Q: What does DD-r2SCAN give for the Ge(Si)-B(C) associate in 4H-silicon carbide (space group #186) (in its lowest form at each charge) (remark: not checked against measurements)?
A: The (0/−) thermodynamic transition level above the valence band edge is 0.85 eV, the pressure dependence of the (0/-1) level above EV, d(ET − EV)/dP is 3 meV/GPa and the pressure coefficient of EC − ε(0/-1) is 0 meV/GPa.